DFT-PBE run on Pt9La2B6 [R-3m] finished: heat of formation = -0.53 eV atom⁻¹
DFT-PBE run on AgYS2 [R-3m] finished: heat of formation = -1.35 eV atom⁻¹